HSE06 hybrid DFT predicts that Ba2Ag2AsSb [P-6m2] has an enthalpy of formation of -0.91 eV per atom.

DFT (PBEsol) predicts that Y3ScPt4Sb4 [P-43m] has an enthalpy of formation of -1.22 eV per atom.

DFT (PBEsol) gives BaCa$_3$Pd [Pm$\bar{3}$m, #221] an enthalpy of formation of -0.28 eV per atom.

HSE06 hybrid DFT predicts that MgRuO$_4$Cl [C2/m, #12] has an enthalpy of formation of -1.14 eV per atom.

DFT-LDA gives cubic antiperovskite Sr3GeO [Pm-3m] an enthalpy of formation of -1.62 eV per atom.

HSE06 hybrid DFT predicts that Ta$_2$Ni [I4/mmm, #139] has an enthalpy of formation of -0.06 eV per atom.

r2SCAN meta-GGA gives Cu$_2$HgIn$_2$S$_5$ [Cm, #8] an enthalpy of formation of -0.57 eV per atom.

r2SCAN meta-GGA predicts that Ag$_2$PbGeCl$_6$ [R3, #146] has an enthalpy of formation of -0.91 eV per atom.